First-principles data

We ran MS1 on Mo substituting for Cr in CrAu5 (space group Cmmm) (1 in 4) and found that its N(E) within ~0.4 eV of EF is 0.433 states/eV per atom, its spin polarization ratio near the Fermi energy is -4.36 %, its net spin magnetisation per cell is 0.869 μB and its largest local spin magnetic moment μ_spin is 3.842 μB. When Al-site Zn in Co-Ni-Al compound CoNi3Al4 (space group Cmmm, #65) (12.5% Zn doping) is calculated with hybrid DFT (HSE06), the N(E) within ~0.4 eV of EF is 0.235 states/eV per atom, the spin polarization ratio near the Fermi energy is 3.94 %, the net spin magnetisation per cell is 3.631 μB and the largest local spin magnetic moment μ_spin is 1.445 μB. When a neutral Ag-site vacancy (site 1 of 4) in Ag-Al compound Ag5Al3 (space group P-4m2, #115) (32-atom supercell) is calculated with DFT (r2SCAN), the N(E) within ~0.4 eV of EF is 0.252 states/eV per atom. When Ta-site Hf (site 1 of 2) in tantalum tungsten molybdenum carbide Ta2WMoC4 (space group P3m1, #156) (substituted fraction x = 1/8) is calculated with r2SCAN+SOC, the N(E) within ~0.4 eV of EF is 0.470 states/eV per atom. We ran rev-vdW-DF2 on Sn2GeSi2 (space group C2/m, #12) (remark: doubtful) and found that its N(E) within ~0.4 eV of EF is 0.181 states/eV per atom. When In3Al6B2C (space group C2/m) is calculated with DFT (PBEsol), the N(E) within ~0.4 eV of EF is 0.322 states/eV per atom, the modulus of rigidity (Hill average) is 29.60 GPa, the VRH Young's modulus is 77.71 GPa, the νH is 0.313, the longitudinal wave speed cL in a polycrystal is 5.000 km s⁻¹ and the transverse sound velocity vt of the polycrystalline aggregate is 2.610 km s⁻¹. When Ge5Si3C6 (space group Cm, #8) is calculated with GFN1-xTB (tight binding), the N(E) within ~0.4 eV of EF is 0.107 states/eV per atom. We ran DFT (PBEsol) on the scandium aluminum indium silicide Sc4AlInSi4 (space group P4/m, #83) and found that its N(E) within ~0.4 eV of EF is 0.395 states/eV per atom, its modulus of rigidity (Hill average) is 69.21 GPa, its VRH Young's modulus is 169.6 GPa, its maximum zone-centre phonon frequency ω_max of the modelled cell is 426.8 cm^-1, its mixing energy relative to Sc2AlSi2 and Sc2InSi2 in the P4/mbm structure is -2.781 meV/atom and its νH is 0.225. When a neutral N interstitial in Mg-Ag-In compound Mg14AgIn (space group P4/mmm, #123) (32-atom supercell) is calculated with DFT (r2SCAN), the N(E) within ~0.4 eV of EF is 0.376 states/eV per atom. We ran r2SCAN+SOC on Li-site Ca in lithium ruthenium oxide LiRuO3 (space group R-3c, #167) (substituted fraction x = 1/8) (remark: doubtful: a missing or small moment may come from starting with too little spin, or none) and found that its N(E) within ~0.4 eV of EF is 0.612 states/eV per atom. When Nb2Pd2Pt (space group Cmcm) is calculated with DFT (r2SCAN), the N(E) within ~0.4 eV of EF is 0.696 states/eV per atom and the mixing energy relative to Nb2Pt3 and Nb2Pd3 in the I4/mmm structure is 18.36 meV/atom. We ran DFT (PBEsol) on the Hf-Zr-Ir compound HfZrIr4 (space group F-43m, #216) and found that its N(E) within ~0.4 eV of EF is 0.947 states/eV per atom, its modulus of rigidity (Hill average) is 139.9 GPa, its VRH Young's modulus is 358.8 GPa, its c11 is 421.2 GPa, its c12 is 201.6 GPa and its c44 is 164.4 GPa. We ran BLYP on Ta substituting for Cu (site 2 of 2) in Cu3AsSe4 (space group I-42m) (1 in 15) and found that its N(E) within ~0.4 eV of EF is 0.391 states/eV per atom. When a neutral Zr-site vacancy (site 1 of 2) in Zr4AsN2S (space group P-6m2, #187) (32-atom supercell) is calculated with DFT (r2SCAN), the N(E) within ~0.4 eV of EF is 0.274 states/eV per atom. When Pb substituting for Sn in Zr5Sn3C (space group P63/mcm) (1 in 12) is calculated with r2SCAN+rVV10+SOC, the N(E) within ~0.4 eV of EF is 0.521 states/eV per atom. We ran hybrid DFT (HSE06) on a neutral N interstitial in Ti-Nb-Zn compound TiNbZn2 (space group P4/mmm, #123) (32-atom supercell) and found that its N(E) within ~0.4 eV of EF is 0.438 states/eV per atom.